DFT results

[transition-state theory on optB88-vdW//r²SCAN+rVV10] clean W(110), reaction [C2H3O2]* + Mo(CO)6 → [C2H3O2]Mo(CO)5* + CO at a full inhibitor layer of acetic acid (bound by AcOH → C2H3O2* + ½ H2; 7.4 per nm²), less one molecule per cell,, 1.48 nm² periodic slab, gas held at 10 Pa (remark: not checked against measurements; a lower path may exist; with estimated vibrations): log10(net TOF / s⁻¹) at 150 °C, without competing reactions = -20.8, log10(net TOF / s⁻¹) at 250 °C, without competing reactions = -17.3, log10(net TOF / s⁻¹) at 350 °C, without competing reactions = -14.9
[rev-vdW-DF2] H-transfer step from adsorbed CH3C(CH2)C(CH2)(CH3)O to the Ru(0001) surface, CH3C(CH2)C(CH2)(CH3)O* → CH3C(CH)C(CH2)(CH3)O* + H* (remark: not checked against measurements): reaction energy relative to isolated adsorbed species, without coadsorbate interactions = -0.32 eV
[transition-state theory on rev-vdW-DF2//r²SCAN+rVV10] bare Mo(110), reaction pyrrole → C4H4N* + H* (by C-H scission), 1.12 nm² cell, gas at 10 Pa (remark: this method missed its lab check on sticking probabilities; assumes that the H is carried off): log10(net TOF / s⁻¹) at 150 °C, without competing reactions = 4.4, log10(net TOF / s⁻¹) at 250 °C, without competing reactions = 4.4, log10(net TOF / s⁻¹) at 350 °C, without competing reactions = 4.4, log10(net TOF / s⁻¹) at 450 °C, without competing reactions = 4.4
[DD-PBE0 on HSE06 geometries] beta-Si3N4, (Si_N–Vac_N) defect complex, charge -3, spin 1/2, on the N site with 3 Si at a mean 1.74 Å and the N site with 3 Si at a mean 1.74 Å, about C1 symmetry, nucleus: Si with 3 N at 1.75 to 1.80 Å and 1 Si at 2.18 Å, 5.21 Å from the atom with the most spin: Voronoi spin population of the atom = 0.014 electrons
[B2GP-PLYP-D3(BJ)//ωB97X-D3(BJ)] gas-phase dissociative electron attachment e⁻ + BMe2I → BMeI + CH3⁻ (remark: not checked against measurements): thermochemical threshold at 0 K = 4.40 eV
[ωB97M-V/SMD//B3LYP-D4] aqueous In-N bond-breaking reaction between H3PO4 and the [In(OH)3-NH2]⁻ cluster model of InN in caustic solution, 3 extra explicit H2O, [etchant] = 1 M, incoming ligand coordinates to the metal first (remark: this method missed its lab check; the metal has fewer neighbors than in many solids, so may react far more easily than its film; the metal may hold too few waters; ωB97M-V's barriers on metals are below measured ones): in vacuo electronic energy contribution to the free energy of activation at 25 °C = 29.9 kJ mol⁻¹, ΔΔG‡_solv (continuum model, 25 °C) = 23.7 kJ mol⁻¹, zero-point component ΔE_ZPE of the Gibbs activation energy at 25 °C = -4.0 kJ mol⁻¹, thermal correction to ΔH‡ at 25 °C (ZPE not included) = -0.4 kJ mol⁻¹, entropy correction (-TΔS) to the Gibbs activation energy at 25 °C = 0.5 kJ mol⁻¹
[ωB97M-V//ωB97X-D3(BJ)] gas-phase dissociative ionization e⁻ + NC4H8 → C4H7N (SMILES C1=NCCC1) + H⁺ + 2 e⁻, parent molecule: the neutral radical of the pyrrolidino ligand (remark: not checked against measurements): thermochemical threshold at 0 K = 14.72 eV
[r²SCAN with semicore states] amorphous indium gallium oxide with an atomic In:Ga ratio of 3:1, O atom (bonded to 2 In and 1 Ga at 1.82 to 2.28 Å), quenched, defect-free, sample ID 3 (remark: such values missed their lab check; a learned potential made the glass): NQCC C_Q for ¹⁷O = 1.57 MHz